DFT results

r2SCAN meta-GGA predicts that Ca2CrTaO6 (C2/m) has a CBM effective mass of 0.73 m0.